initially bare Si(100), with buckled dimers (p(2×2)), after adding 10.2 Cl per nm², one impact of a neutral 35 eV Ar atom, incident along the normal, aimed at a point 0.1 Å from the middle of the widest gap between the top atoms, on a line that passes 0.29 Å from Cl 1.1 Å below the top and 0.60 Å from Si 3.0 Å below the top, slab at 0 K, depths below the host's highest atom, negative above it | r2SCAN molecular dynamics (remark: one trajectory, not a mean) | depth of the incident particle at 45.7 fs: 0.17 Å | depth of the incident particle at 68.7 fs: 0.16 Å | depth of the incident particle at 104.6 fs: -0.11 Å | depth of the incident particle at 142.7 fs: -0.54 Å | depth of the incident particle at 220.7 fs: -1.54 Å | depth of the incident particle at 259.5 fs: -2.06 Å
bare TiN(100), one impact of a neutral 25 eV Ar atom, incident along the normal, aimed at a point 0.1 Å from the middle of the widest gap between the top atoms, on a line that passes 1.40 Å from N at the top and 1.58 Å from N at the top, slab at 0 K, depths below the host's highest atom, negative above it | r2SCAN molecular dynamics (remark: one trajectory, not a mean) | depth of the incident particle at 37.1 fs: -0.56 Å | depth of the incident particle at 78.8 fs: -0.88 Å | depth of the incident particle at 101.3 fs: -1.54 Å | depth of the incident particle at 118.1 fs: -2.15 Å | depth of the incident particle at 149.3 fs: -3.47 Å | depth of the incident particle at 163.5 fs: -4.10 Å
a-Si₃N₄ with F and NH after structural rearrangement, one impact of a neutral 15 eV Ar atom, incident at 0° to the surface normal, trajectory 1.77 Å from H (height 0.7 Å above the top) and 1.30 Å from a top-level N, 0 K slab, depth zero at the host's highest atom and increasing inward | r2SCAN molecular dynamics (remark: one trajectory, not a mean; a learned potential made the glass) | depth of the incident particle at 1.3 fs: -3.14 Å | depth of the incident particle at 8.8 fs: -2.50 Å | depth of the incident particle at 16.3 fs: -1.87 Å | depth of the incident particle at 25.3 fs: -1.19 Å | depth of the incident particle at 35.8 fs: -0.59 Å | depth of the incident particle at 40.3 fs: -0.42 Å
bare Cu(100), one impact of a neutral 50 eV Ar atom, incident along the normal, on a line that passes 0.95 Å from Cu at the top and 1.75 Å from Cu at the top, slab at 0 K, depths below the host's highest atom, negative above it | r2SCAN molecular dynamics (remark: one trajectory, not a mean) | depth of the incident particle at 22.8 fs: -0.66 Å | depth of the incident particle at 29.3 fs: -0.20 Å | depth of the incident particle at 103.9 fs: -0.26 Å | depth of the incident particle at 185.5 fs: -2.01 Å | depth of the incident particle at 242.4 fs: -3.29 Å | depth of the incident particle at 327.8 fs: -5.19 Å